{"compound": "C_O near the a-Al2O3/a-InGaZnO4 interface", "system": "6.3 Å into the amorphous InGaZnO4 from interface 2", "method": "r²SCAN", "remark": "one site in one model; shallow levels aren't counted; includes a wider rearrangement of the stack; a lower state of another sort isn't counted", "thermodynamically stable charge state for all Fermi levels in the gap of amorphous InGaZnO4 [e]": 6}